{"compound": "Cu5Zn2Ge", "space_group": "Pm", "method": "linear response in r2SCAN", "electron-phonon coupling λ in r2SCAN": 0.30}